DFT results

With r²SCAN, we obtain for a (110)-oriented CoNiGa2 surface [P4/mmm] a surface formation energy of 1.4 J m⁻².

With an optimally tuned hybrid (PBE-based, with a spin-orbit correction), we obtain for K3W2N5 [I41] a calculated energy difference ΔE_g between the smallest direct and fundamental band gaps using the optimally tuned (OT) hybrid of 0.04 eV.

Calculations on Hg2CdTe2Se [P3m1] with r²SCAN yield a calculated density of 7.06 g cm⁻³, an energy relative to the most stable decomposition products of 32 meV/atom and a cohesive energy E_c of 1.87 eV per atom.

With r²SCAN+rVV10, we obtain for chalcopyrite MgSiAs2 a cell volume per atom of 23 Å^3/atom.

With r²SCAN, we obtain for LiCd2InS4 [Pmn2_1] a B_0 of 48 GPa.

Calculations on Sr2SiTe2Se2 [P2_1/m] with a learned potential, on slabs that it relaxed and DFT didn't yield an average surface energy of the equilibrium crystal shape from slabs relaxed with a machine-learned potential rather than DFT of 0.38 J m⁻², a Wulff area fraction of the main facet family from slabs relaxed with a machine-learning potential but not with DFT of 41 %, a flatness of the Wulff construction from slabs optimized with a machine-learned interatomic potential and not with DFT of 1.17, a Wulff shape elongation (MLIP-relaxed slabs, no DFT relaxation) of 1.16 and an equilibrium morphology sphericity (slabs optimised by ML potential, not by DFT) of 0.87.

Calculations on MgZnSeS [P3m1] with HSE06 yield a calculated direct band gap of 3.05 eV, a calculated density of 3.62 g cm⁻³ and an energy relative to the most stable decomposition products of 19 meV/atom.

With r²SCAN, we obtain for Y2Pt [Pnma] a calculated density of 8.20 g cm⁻³, an energy relative to the most stable decomposition products of -18 meV/atom, a cohesive energy E_c of 5.64 eV per atom and an electronic DOS g(E_F) of 0.93 per eV per atom.